gaseous Ga(MeCp), name: (methylcyclopentadienyl)gallium by binary-encounter-Bethe (BEB) theory on G0W0 levels//ωB97X-D3(BJ) (remark: not checked against measurements) => total electron-impact ionization cross section Q_ion(10 eV) 0.749 Å², total electron-impact ionization cross section Q_ion(12 eV) 1.92 Å², total electron-impact ionization cross section Q_ion(15 eV) 4.00 Å², total electron-impact ionization cross section Q_ion(20 eV) 8.01 Å², total electron-impact ionization cross section Q_ion(30 eV) 13.5 Å², total electron-impact ionization cross section Q_ion(50 eV) 17.7 Å²
gaseous LuMe3, name: trimethyllutetium by binary-encounter-Bethe (BEB) theory on G0W0 levels//ωB97X-D3(BJ) (remark: not checked against measurements) => total electron-impact ionization cross section Q_ion(10 eV) 0.372 Å², total electron-impact ionization cross section Q_ion(12 eV) 1.24 Å², total electron-impact ionization cross section Q_ion(15 eV) 3.24 Å², total electron-impact ionization cross section Q_ion(20 eV) 6.80 Å², total electron-impact ionization cross section Q_ion(30 eV) 11.5 Å², total electron-impact ionization cross section Q_ion(50 eV) 15.0 Å²
gaseous Cu(acac)2, name: bis(acetylacetonato)copper by binary-encounter-Bethe (BEB) theory on G0W0 levels//ωB97X-D3(BJ) (remark: not checked against measurements) => total electron-impact ionization cross section Q_ion(10 eV) 0.510 Å², total electron-impact ionization cross section Q_ion(12 eV) 1.62 Å², total electron-impact ionization cross section Q_ion(15 eV) 4.36 Å², total electron-impact ionization cross section Q_ion(20 eV) 11.2 Å², total electron-impact ionization cross section Q_ion(30 eV) 21.7 Å², total electron-impact ionization cross section Q_ion(50 eV) 31.3 Å²
gaseous ReI5, name: rhenium pentaiodide by binary-encounter-Bethe (BEB) theory on G0W0 levels//ωB97X-D3(BJ) (remark: not checked against measurements) => total electron-impact ionization cross section Q_ion(10 eV) 1.56 Å², total electron-impact ionization cross section Q_ion(12 eV) 5.27 Å², total electron-impact ionization cross section Q_ion(15 eV) 12.2 Å², total electron-impact ionization cross section Q_ion(20 eV) 20.8 Å², total electron-impact ionization cross section Q_ion(30 eV) 30.3 Å², total electron-impact ionization cross section Q_ion(50 eV) 34.9 Å²
gaseous Me2C=CH2, name: isobutene by binary-encounter-Bethe (BEB) theory on G0W0 levels//ωB97X-D3(BJ) (remark: not checked against measurements) => total electron-impact ionization cross section Q_ion(10 eV) 0.0689 Å², total electron-impact ionization cross section Q_ion(12 eV) 0.386 Å², total electron-impact ionization cross section Q_ion(15 eV) 1.32 Å², total electron-impact ionization cross section Q_ion(20 eV) 3.85 Å², total electron-impact ionization cross section Q_ion(30 eV) 7.59 Å², total electron-impact ionization cross section Q_ion(50 eV) 10.6 Å²
gaseous TaMe5, name: pentamethyltantalum by binary-encounter-Bethe (BEB) theory on G0W0 levels//ωB97X-D3(BJ) (remark: not checked against measurements) => total electron-impact ionization cross section Q_ion(10 eV) 0.250 Å², total electron-impact ionization cross section Q_ion(12 eV) 1.34 Å², total electron-impact ionization cross section Q_ion(15 eV) 4.12 Å², total electron-impact ionization cross section Q_ion(20 eV) 9.70 Å², total electron-impact ionization cross section Q_ion(30 eV) 17.0 Å², total electron-impact ionization cross section Q_ion(50 eV) 22.2 Å²
gaseous MgCp(SiH3), name: (cyclopentadienyl)(silyl)magnesium by binary-encounter-Bethe (BEB) theory on Hartree-Fock orbitals with an ωB97M-V threshold (remark: not checked against measurements) => total electron-impact ionization cross section Q_ion(10 eV) 0.604 Å², total electron-impact ionization cross section Q_ion(12 eV) 1.92 Å², total electron-impact ionization cross section Q_ion(15 eV) 4.24 Å², total electron-impact ionization cross section Q_ion(20 eV) 8.30 Å², total electron-impact ionization cross section Q_ion(30 eV) 13.8 Å², total electron-impact ionization cross section Q_ion(50 eV) 17.6 Å²
gaseous AlCl(OEt), name: chloro(ethoxo)aluminium by binary-encounter-Bethe (BEB) theory on G0W0 levels//ωB97X-D3(BJ) (remark: not checked against measurements) => total electron-impact ionization cross section Q_ion(10 eV) 0.150 Å², total electron-impact ionization cross section Q_ion(12 eV) 0.555 Å², total electron-impact ionization cross section Q_ion(15 eV) 2.16 Å², total electron-impact ionization cross section Q_ion(20 eV) 5.42 Å², total electron-impact ionization cross section Q_ion(30 eV) 9.86 Å², total electron-impact ionization cross section Q_ion(50 eV) 13.3 Å²
gaseous Ir(NO), name: nitrosyliridium by binary-encounter-Bethe (BEB) theory on Hartree-Fock orbitals with an ωB97M-V threshold (remark: not checked against measurements; its ionization threshold is unsure) => total electron-impact ionization cross section Q_ion(10 eV) 0.774 Å², total electron-impact ionization cross section Q_ion(12 eV) 1.91 Å², total electron-impact ionization cross section Q_ion(15 eV) 3.52 Å², total electron-impact ionization cross section Q_ion(20 eV) 5.53 Å², total electron-impact ionization cross section Q_ion(30 eV) 8.22 Å²
gaseous TiCpCl3, name: trichloro(cyclopentadienyl)titanium by binary-encounter-Bethe (BEB) theory on G0W0 levels//ωB97X-D3(BJ) (remark: not checked against measurements) => total electron-impact ionization cross section Q_ion(10 eV) 0.0366 Å², total electron-impact ionization cross section Q_ion(12 eV) 0.801 Å², total electron-impact ionization cross section Q_ion(15 eV) 4.05 Å², total electron-impact ionization cross section Q_ion(20 eV) 9.87 Å², total electron-impact ionization cross section Q_ion(30 eV) 17.8 Å², total electron-impact ionization cross section Q_ion(50 eV) 24.1 Å²
gaseous GaMe2Et, name: ethyldimethylgallium by binary-encounter-Bethe (BEB) theory on G0W0 levels//ωB97X-D3(BJ) (remark: not checked against measurements) => total electron-impact ionization cross section Q_ion(10 eV) 0.119 Å², total electron-impact ionization cross section Q_ion(12 eV) 0.667 Å², total electron-impact ionization cross section Q_ion(15 eV) 2.28 Å², total electron-impact ionization cross section Q_ion(20 eV) 6.09 Å², total electron-impact ionization cross section Q_ion(30 eV) 11.3 Å², total electron-impact ionization cross section Q_ion(50 eV) 15.3 Å²
gaseous Mo(PF3)5, name: pentakis(trifluorophosphine)molybdenum by binary-encounter-Bethe (BEB) theory on G0W0 levels//ωB97X-D3(BJ) (remark: not checked against measurements) => total electron-impact ionization cross section Q_ion(10 eV) 0.393 Å², total electron-impact ionization cross section Q_ion(12 eV) 1.23 Å², total electron-impact ionization cross section Q_ion(15 eV) 2.81 Å², total electron-impact ionization cross section Q_ion(20 eV) 7.20 Å², total electron-impact ionization cross section Q_ion(30 eV) 17.7 Å², total electron-impact ionization cross section Q_ion(50 eV) 28.6 Å²
gaseous SnCl2(NHMe2), name: dichloro(dimethylamine)tin by binary-encounter-Bethe (BEB) theory on G0W0 levels//ωB97X-D3(BJ) (remark: not checked against measurements) => total electron-impact ionization cross section Q_ion(10 eV) 0.215 Å², total electron-impact ionization cross section Q_ion(12 eV) 1.25 Å², total electron-impact ionization cross section Q_ion(15 eV) 3.96 Å², total electron-impact ionization cross section Q_ion(20 eV) 8.67 Å², total electron-impact ionization cross section Q_ion(30 eV) 15.0 Å², total electron-impact ionization cross section Q_ion(50 eV) 19.6 Å²
gaseous RuH2F, name: fluorodihydridoruthenium by binary-encounter-Bethe (BEB) theory on G0W0 levels//ωB97X-D3(BJ) (remark: not checked against measurements; a species has a lower, rearranged form) => total electron-impact ionization cross section Q_ion(10 eV) 0.0539 Å², total electron-impact ionization cross section Q_ion(12 eV) 0.464 Å², total electron-impact ionization cross section Q_ion(15 eV) 1.49 Å², total electron-impact ionization cross section Q_ion(20 eV) 3.39 Å², total electron-impact ionization cross section Q_ion(30 eV) 5.79 Å², total electron-impact ionization cross section Q_ion(50 eV) 7.70 Å²
gaseous Pt(PF3), name: (trifluorophosphine)platinum by binary-encounter-Bethe (BEB) theory on G0W0 levels//ωB97X-D3(BJ) (remark: not checked against measurements) => total electron-impact ionization cross section Q_ion(10 eV) 0.369 Å², total electron-impact ionization cross section Q_ion(12 eV) 1.37 Å², total electron-impact ionization cross section Q_ion(15 eV) 2.85 Å², total electron-impact ionization cross section Q_ion(20 eV) 5.26 Å², total electron-impact ionization cross section Q_ion(30 eV) 9.09 Å², total electron-impact ionization cross section Q_ion(50 eV) 12.4 Å²
gaseous MoCl2(OH), name: dichloro(hydroxo)molybdenum by binary-encounter-Bethe (BEB) theory on G0W0 levels//ωB97X-D3(BJ) (remark: not checked against measurements) => total electron-impact ionization cross section Q_ion(10 eV) 0.126 Å², total electron-impact ionization cross section Q_ion(12 eV) 0.516 Å², total electron-impact ionization cross section Q_ion(15 eV) 2.43 Å², total electron-impact ionization cross section Q_ion(20 eV) 5.78 Å², total electron-impact ionization cross section Q_ion(30 eV) 10.1 Å², total electron-impact ionization cross section Q_ion(50 eV) 13.4 Å²
gaseous MoH2F3, name: trifluorodihydridomolybdenum by binary-encounter-Bethe (BEB) theory on Hartree-Fock orbitals with an ωB97M-V threshold (remark: not checked against measurements) => total electron-impact ionization cross section Q_ion(10 eV) 0.00811 Å², total electron-impact ionization cross section Q_ion(12 eV) 0.0882 Å², total electron-impact ionization cross section Q_ion(15 eV) 0.352 Å²
gaseous TiCl(NH2)3, name: triamidochlorotitanium by binary-encounter-Bethe (BEB) theory on G0W0 levels//ωB97X-D3(BJ) (remark: not checked against measurements) => total electron-impact ionization cross section Q_ion(10 eV) 0.0195 Å², total electron-impact ionization cross section Q_ion(12 eV) 0.874 Å², total electron-impact ionization cross section Q_ion(15 eV) 3.05 Å², total electron-impact ionization cross section Q_ion(20 eV) 6.67 Å², total electron-impact ionization cross section Q_ion(30 eV) 11.5 Å², total electron-impact ionization cross section Q_ion(50 eV) 15.4 Å²
gaseous MoH5, name: molybdenum pentahydride by binary-encounter-Bethe (BEB) theory on G0W0 levels//ωB97X-D3(BJ) (remark: not checked against measurements) => total electron-impact ionization cross section Q_ion(10 eV) 0.0604 Å², total electron-impact ionization cross section Q_ion(12 eV) 0.408 Å², total electron-impact ionization cross section Q_ion(15 eV) 1.92 Å², total electron-impact ionization cross section Q_ion(20 eV) 4.16 Å², total electron-impact ionization cross section Q_ion(30 eV) 6.67 Å², total electron-impact ionization cross section Q_ion(50 eV) 8.19 Å²
gaseous SiMe(vinyl), name: methyl(vinyl)silicon by binary-encounter-Bethe (BEB) theory on G0W0 levels//ωB97X-D3(BJ) (remark: not checked against measurements) => total electron-impact ionization cross section Q_ion(10 eV) 0.469 Å², total electron-impact ionization cross section Q_ion(12 eV) 1.29 Å², total electron-impact ionization cross section Q_ion(15 eV) 2.81 Å², total electron-impact ionization cross section Q_ion(20 eV) 5.73 Å², total electron-impact ionization cross section Q_ion(30 eV) 9.59 Å², total electron-impact ionization cross section Q_ion(50 eV) 12.2 Å²
gaseous InCl2(Me-amd), name: dichloro(N,N'-dimethylacetamidinato)indium by binary-encounter-Bethe (BEB) theory on G0W0 levels//ωB97X-D3(BJ) (remark: not checked against measurements) => total electron-impact ionization cross section Q_ion(10 eV) 0.165 Å², total electron-impact ionization cross section Q_ion(12 eV) 1.02 Å², total electron-impact ionization cross section Q_ion(15 eV) 3.88 Å², total electron-impact ionization cross section Q_ion(20 eV) 9.54 Å², total electron-impact ionization cross section Q_ion(30 eV) 17.6 Å², total electron-impact ionization cross section Q_ion(50 eV) 24.4 Å²
gaseous AsH2(NiPr2), name: (diisopropylamino)arsine by binary-encounter-Bethe (BEB) theory on G0W0 levels//ωB97X-D3(BJ) (remark: not checked against measurements) => total electron-impact ionization cross section Q_ion(10 eV) 0.410 Å², total electron-impact ionization cross section Q_ion(12 eV) 1.18 Å², total electron-impact ionization cross section Q_ion(15 eV) 3.83 Å², total electron-impact ionization cross section Q_ion(20 eV) 9.61 Å², total electron-impact ionization cross section Q_ion(30 eV) 17.8 Å², total electron-impact ionization cross section Q_ion(50 eV) 24.1 Å²
gaseous AlCl(NMe2)2, name: chlorobis(dimethylamido)aluminium by binary-encounter-Bethe (BEB) theory on G0W0 levels//ωB97X-D3(BJ) (remark: not checked against measurements) => total electron-impact ionization cross section Q_ion(10 eV) 0.385 Å², total electron-impact ionization cross section Q_ion(12 eV) 1.08 Å², total electron-impact ionization cross section Q_ion(15 eV) 3.43 Å², total electron-impact ionization cross section Q_ion(20 eV) 8.71 Å², total electron-impact ionization cross section Q_ion(30 eV) 16.2 Å², total electron-impact ionization cross section Q_ion(50 eV) 22.2 Å²
gaseous Zr(OMe)4, name: tetramethoxozirconium by binary-encounter-Bethe (BEB) theory on G0W0 levels//ωB97X-D3(BJ) (remark: not checked against measurements) => total electron-impact ionization cross section Q_ion(10 eV) 0.0144 Å², total electron-impact ionization cross section Q_ion(12 eV) 1.07 Å², total electron-impact ionization cross section Q_ion(15 eV) 3.14 Å², total electron-impact ionization cross section Q_ion(20 eV) 8.37 Å², total electron-impact ionization cross section Q_ion(30 eV) 15.9 Å², total electron-impact ionization cross section Q_ion(50 eV) 22.6 Å²